First-principles data

At the sX-LDA level, Ba2LuBiO6 [C2/m, No. 12] shows an electron effective mass m* of 0.35 m0.
According to MS0, hexagonal diamond Si [P63/mmc, No. 194] (+1.5% [0001]/[1-100] shear strain) has a directionally averaged hole effective mass (harmonic mean) of 0.309 m0, a total energy per atom referenced to zero strain of 0.846 meV atom⁻¹ and a σ_shear of 0.902 GPa. Experiment gives unstrained Si (Fd-3m) a hole mass of 0.49 m_e (300 K).